Calculations on K4VP2S9 (#33) with r2SCAN+rVV10 yield an electron density of states mass of 7.5 m_e, an effective density of conduction states at 300 K of 5.1e+20 per cm³, a distance to the next conduction band of its spin of 0.00 eV, a distance to the conduction bottom of the other spin of 0.40 eV, a hole mass of 1.0 m_e and a hole density of states mass of 1.5 m_e. With r2SCAN, we obtain for Ti2Fe12P7 (#174) a log moment slope with log volume of 3.51 and a hydrostatic bulk modulus of 178 GPa. Calculations on TlUH2Cl8 (#2) with r2SCAN+rVV10 shifted to the HSE06 gap yield an onset of direct absorption at 1 per μm of 4.45 eV, a calculated onset above band gap of 1.02 eV, an onset of direct absorption at 10 per μm of 4.66 eV, a direct absorption at 589 nm of 0.00 per μm and an efficiency of an ideal solar cell 0.5 μm thick by direct absorption of 0.1 %. With r2SCAN, we obtain for BiZn2O2(PO4) (#62) a mean Bader charge (Bi) of 1.93 e, a mean Bader charge (Zn) of 1.41 e, a mean Bader charge (P) of 3.87 e and a mean Bader charge (O) of -1.44 e. Calculations on niobium(V) oxide (#2) with r2SCAN yield an electron mass (along a) of 0.77 m_e, an electron mass (at 18° from [1−1−1]) of 7.3 m_e and an electron mass (at 13° from [01−1]) of 10 m_e. When Nb2O5 (α) is measured, the electron mass is 4 m_e (oxygen-deficient, n-type, Seebeck effect). With r2SCAN+rVV10, we obtain for C24H22N2O22V2 (#2) a mean Bader basin volume (N) of 11.4 Å³, a mean Bader basin volume (H) of 3.5 Å³, a mean Bader basin volume (V) of 7.9 Å³, a mean Bader basin volume (C) of 8.3 Å³ and a mean Bader basin volume (O) of 16.3 Å³. With r2SCAN, we obtain for LaCu4P3 (#129) a shear modulus of 58.9 GPa, a Young's modulus of 151 GPa, a Poisson ratio of 0.28, a density of 6.56 g/cm³, a hydrostatic bulk modulus of 115 GPa and a universal anisotropy index of 0.26. Calculations on Ag2TiF8 (P-3m1) with r2SCAN (remark: elastically unstable) yield a density of 4.51 g/cm³.